Task: estimate the HSE06 result for a neutral Te vacancy (V_Te) (site 4 of 6) in Cd2ZnTe3 (Pm, #6) (calculated in a cell of 24 atoms).
Answer: theoretical maximum bandgap in the neighbourhood of the Fermi energy 1.385 eV and theoretical E_gap (HOMO-LUMO) 1.385 eV

Task: estimate the HSE06 result for Cd-site Al (Al_Cd) (site 5 of 7) in Cd7STe6 (R3m, #160) (1 of 21 replaced) (remark: doubtful).
Answer: total spin magnetic moment of the cell 0.000 Bohr magnetons and highest spin moment of any atom 0.000 Bohr magnetons

Q: What does BEEF-vdW give for a neutral Pt vacancy (site 2 of 4) in MoPt9In2 (P4/mmm) (24-atom cell, from the pure elements) (remark: doubtful: it includes the strain energy of another functional's geometry)?
A: The formation enthalpy is 0.50 eV.

Task: estimate the r2SCAN result for Hf2Ge(101) surface (I4/mcm, #140) (8.2 Å thick film).
Answer: mean NN distance 2.748 angstrom, height difference between the highest and lowest nuclei in the film 6.649 angstrom and shortest interatomic distance 2.625 angstrom

Task: estimate the PBEsol result for TaNbN2(11-20) surface (P-6m2, #187) (7.3 Å thick film).
Answer: work function 4.29 eV

Task: estimate the HSE06 result for MgPbP2 (I-42d, #122).
Answer: theoretical band gap 1.15 eV

Task: estimate the r2SCAN+D3(BJ) result for Hf2TaSSe5 (Cm, #8).
Answer: a-axis lattice constant 13.88 angstrom, b 3.627 angstrom, c 8.824 angstrom, mass density 7.558 g/cc, mean NN distance 2.582 angstrom and ∠(a, c) of the conventional cell 107.3 deg

Q: What does HSE06+D3 give for a sheet of Sb2S3 (P21/c) (2 layers)?
A: The valence band maximum below the vacuum level is 6.25 eV.

Task: estimate the r2SCAN result for a neutral Al-on-Ru antisite defect (Al_Ru) (next to 6 Al and 3 U) in URuAl (P-62m, #189) (calculated in a cell of 27 atoms).
Answer: electronic density of states near the Fermi level (within about 0.4 eV) 1.071 states/eV per atom, spin polarisation of the electronic states near the Fermi level 38.63 %, total spin magnetic moment of the cell 19.01 Bohr magnetons and highest spin moment of any atom 2.198 Bohr magnetons

Q: What does r2SCAN give for a neutral Zr vacancy (V_Zr) in Pb3Zr2TiO9 (Amm2, #38) (calculated in a cell of 30 atoms)?
A: The mean radial shift ⟨Δr⟩ of the defect's first neighbours (negative if inward) is 0.159 angstrom and the maximum atomic displacement in the host lattice is 0.808 angstrom.

Q: What does r2SCAN give for NbSn(010) surface (Cmcm, #63) (10.2 Å thick film)?
A: The mean NN distance is 2.843 angstrom, the height difference between the highest and lowest nuclei in the film is 9.311 angstrom and the shortest interatomic distance is 2.809 angstrom.

Task: estimate the HSE06 result for a neutral P vacancy in Al4P2AsSb (Amm2) (48-atom cell, from the pure elements) (remark: doubtful: it includes the strain energy of another functional's geometry).
Answer: formation enthalpy 4.03 eV

Q: What does HSE06 give for Zr3Ti3CoSeS (P-6, #174)?
A: The theoretical band gap is 0.00 eV.

Q: What does AM05 give for Sr4Ag3AuBi4 (P-43m, #215)?
A: The transverse acoustic velocity v_T in polycrystalline form is 1.617 km/s and the θ_D from elastic constants is 173.1 K.

Q: What does HISS give for GaAl3P2As2(11-20) surface (P3m1, #156) (7.9 Å thick film)?
A: The theoretical minimum direct band gap is 2.668 eV.

Q: What does PBEsol give for Mg3ZrCu4 (R-3m)?
A: The electronic density of states near the Fermi level (within about 0.4 eV) is 0.443 states/eV per atom.

Q: What does r2SCAN+SOC give for the (100) surface of CeRuSi3 (I4mm) (10.4 Å film) (remark: doubtful: it includes the strain energy of another functional's geometry)?
A: The surface energy σ is 1.49 J/m^2.

Task: estimate the MACE-MPA-0 (machine-learned potential) result for Ti3TaIn2 (P-3m1, #164) (remark: without LO-TO splitting).
Answer: ω_max(Γ) 213 cm⁻¹

Q: What does PBEsol give for CoNiInSb(001) surface (P21, #4) (15.3 Å thick film)?
A: The electronic density of states near the Fermi level (within about 0.2 eV) is 0.657 states/eV per atom.

Task: estimate the LDA result for Rb2LiHgF6 (Fm-3m, #225).
Answer: bulk elastic modulus 62 GPa

Q: What does BEEF-vdW give for Ru3Co2Rh3 (Pmm2, #25)?
A: The electronic density of states near the Fermi level (within about 0.4 eV) is 1.319 states/eV per atom, the spin polarisation of the electronic states near the Fermi level is 2.25 % and the highest spin moment of any atom is 1.470 Bohr magnetons.

Task: estimate the r2SCAN result for a neutral Sr vacancy in SrZn2Al6 (P4/mmm) (36-atom cell).
Answer: mean radial shift ⟨Δr⟩ of the defect's first neighbours (negative if inward) -0.045 angstrom and maximum atomic displacement in the host lattice 0.110 angstrom

Q: What does HSEsol give for HfNbAg(100) surface (P4/nmm, #129) (5.1 Å thick film)?
A: The work function is 3.71 eV.

Task: estimate the PET-OMat-S (machine-learned potential) result for a neutral Zr vacancy (V_Zr) in ZrCrGe (P31m, #157) (27-atom supercell, elemental reference states).
Answer: formation enthalpy 3.67 eV

Task: estimate the r2SCAN result for the (0001) surface of MoGe2 (P6222) (9.0 Å film).
Answer: surface energy σ 1.47 J/m^2

Q: What does HSE06 give for Li3Ta2NbCo3Al3 (Imm2)?
A: The heat of formation is -0.23 eV atom⁻¹.

Task: estimate the PBEsol result for the (110) surface of Ti2FeCoSb2 (I-42d) (8.3 Å film).
Answer: electronic density of states near the Fermi level (within about 0.2 eV) 0.732 states/eV per atom, spin polarisation of the electronic states near the Fermi level -24.75 % and highest spin moment of any atom 1.562 Bohr magnetons

Q: What does WC give for the (100) surface of KCO2H (Cmcm) (11.7 Å film) (remark: doubtful: it includes the strain energy of another functional's geometry)?
A: The surface energy σ is 0.24 J/m^2.

Task: estimate the SevenNet-l3i5+D3(BJ) (machine-learned potential) result for BaSr2Si3O9 (R3m, #160).
Answer: bulk elastic modulus 134 GPa

Q: What does optB88-vdW give for Y-site Hf (Hf_Y) (next to 2 C and 1 N) in Y8C3N (R-3m, #166) (dopant: Hf, 12.5%)?
A: The electronic density of states near the Fermi level (within about 0.4 eV) is 0.813 states/eV per atom.

Q: What does LDA give for Sc3CoCu2 (Cmmm, #65) (remark: doubtful: it includes the strain energy of another functional's geometry)?
A: The heat of formation is -0.32 eV atom⁻¹.

Task: estimate the HSE06 result for Pd2NiTe2(010) surface (Ibam, #72) (11.3 Å thick film).
Answer: electronic density of states near the Fermi level (within about 0.2 eV) 0.383 states/eV per atom